Simulation summary

Calculations on Cu2Zr8AsP (P4/m) (at 10 GPa) with DFT-r2SCAN yield a density of states within about 0.4 eV of the Fermi level of 0.763 states/eV per atom.